We ran Boltzmann equation in r²SCAN on calcium zirconium trioxide (CaZrO3) in #161 and found that its relative coherence contribution to the lattice thermal conductivity at 600 K (BTE, r2SCAN) is 14.99 %, its r2SCAN Boltzmann-transport lattice thermal conductivity anisotropy (highest/lowest direction) at 600 K is 1.07, its lattice thermal conductivity along the least conductive direction at 600 K (BTE, r2SCAN) is 4.19 W/(m·K), its r2SCAN Boltzmann-equation mean phonon linewidth relative to frequency at 600 K is 4.35 % and its average lattice thermal conductivity at 600 K (r2SCAN) is 4.37 W/(m·K).
When La2SiO5 in P21/c is calculated with Boltzmann equation in r²SCAN, the relative coherence contribution to the lattice thermal conductivity at 600 K (BTE, r2SCAN) is 34.15 %, the r2SCAN Boltzmann-transport lattice thermal conductivity anisotropy (highest/lowest direction) at 600 K is 1.28, the lattice thermal conductivity along the least conductive direction at 600 K (BTE, r2SCAN) is 1.67 W/(m·K), the r2SCAN Boltzmann-equation mean phonon linewidth relative to frequency at 600 K is 5.37 % and the average lattice thermal conductivity at 600 K (r2SCAN) is 1.87 W/(m·K).